First-principles data

Within DFT-PBE, monoclinic SrLaPd₄As₄(010) (space group C2/m, No. 12) (6.5 Å thin film) (remark: doubtful: it includes the strain energy of another functional's geometry) is found to have a surface formation energy of 0.95 J/m2.

Within DFT-PBEsol, a Cd substitutional on In (Cd_In) in rhombohedral Sc₂InGaO₆ (space group R3, No. 146) (site fraction 1/4) is found to have a substitutional energy of 2.97 eV.

Within DFT-PBEsol, orthorhombic Ta₄WC₅(010) (space group Immm, No. 71) (8.8 Å thin film) is found to have an avg. NN distance rNN of 2.115 angstrom, a distance between the top and bottom atomic planes of the slab of 6.768 angstrom and a shortest interatomic contact of 1.977 angstrom.

Within PBE+D3, hexagonal Cu₃Sn(0001) (space group P6₃/mmc, No. 194) (8.6 Å thin film) is found to have an average DOS within approximately ±0.2 eV of the Fermi level of 0.279 states/eV per atom.

Sn substituting for Ga in CaGa (space group Cmcm) (25% Sn) was studied in DFT-PBEsol, where its length of lattice vector a equals 4.449 angstrom, its cell parameter along the b axis equals 11.19 angstrom, its length of lattice vector c equals 4.282 angstrom, its average distance from the dopant site to its 2 nearest neighbors equals 2.747 angstrom and its ΔV_atom/V_atom equals 7.482 %.

Within revTPSS, a neutral vacancy on the W sublattice (V_W) (next to 3 S and 3 Se) in rhombohedral ordered WS₁.₅Se₀.₅ (space group R3m, No. 160) (24-atom cell, chemical potentials of the pure elements) (remark: doubtful: it includes the strain energy of another functional's geometry) is found to have an E_form of 5.52 eV.

Within vdW-DF, a S substitutional on N (S_N) (site 1 of 2) in hexagonal boron nitride (space group P6̄m2, No. 187) (site fraction 1/18) (remark: doubtful: the cell's symmetry or starting geometry may have kept it from a lower structure) is found to have a highest spin moment of any atom of 0.169 Bohr magnetons.

Within DFT-PBEsol, an Al substitutional on Cd (Al_Cd) in wurtzite cadmium(II) telluride (space group P6₃mc, No. 186) (Al doping level: 5.56%) is found to have a length of lattice vector a of 4.610 angstrom, a length of lattice vector c of 7.443 angstrom, an average distance from the dopant site to its 4 nearest neighbors of 2.684 angstrom and a ΔV_atom/V_atom of 0.044 %.

Within HSE06@PBE, a sheet of Sb2Se3 (space group Pnma) (1 layer) is found to have a CBM depth below vacuum of 4.15 eV. In the lab, Sb2Se3 (Pnma) shows an electron affinity of 4.15 eV.

W4NbMoC6 (space group Cm) was studied in SevenNet-l3i5 (machine-learned potential), where its mean atomic volume equals 10.7 Å³ per atom.

A neutral vacancy on the Fe sublattice (V_Fe) in CdI2-type iron diiodide (Fe-rich limit, 27-atom supercell) was studied in SevenNet-l3i5 (machine-learned potential) (remark: doubtful: it includes the strain energy of another functional's geometry), where its E_form equals -1.18 eV.

Within WC, tetragonal In₂AlSb₃(100) (space group I4̄m2, No. 119) (4.5 Å thin film) (remark: doubtful: it includes the strain energy of another functional's geometry) is found to have a surface formation energy of 0.45 J/m2.

Within PBE+D3(BJ), trigonal ordered AlSe₀.₂₅S₀.₇₅ (space group P3m1, No. 156) is found to have a length of lattice vector a of 3.595 angstrom and a length of lattice vector c of 15.92 angstrom.

Within r2SCAN+rVV10, Ge2ScBiSeTe4 (space group Cm) (remark: doubtful: the cell and its end members may not have kept one structure) is found to have a mixing energy relative to Ge₂Bi₂SeTe₄ and Ge₂Sc₂SeTe₄ in the Cm structure of 12.21 meV/atom.

A neutral vacancy on the Ga sublattice (V_Ga) (site 4 of 4) in monoclinic Ga₂AlN₃ (space group Cm, No. 8) (supercell size: 24 atoms) was studied in MS2, where its cell spin magnetic moment equals 3 Bohr magnetons and its highest spin moment of any atom equals 0.258 Bohr magnetons.

Within PW91, the (100) surface of Pt2GeSi (space group Pmn21) (5.4 Å film) (remark: doubtful) is found to have an average DOS within approximately ±0.2 eV of the Fermi level of 0.452 states/eV per atom.